DD-RSH-CAM run on Ge4Se3S (P-1, triclinic), Na_i defect, an ordered alloy finished: nearest-neighbor Na-S distance (charge state +1) = 2.51 Å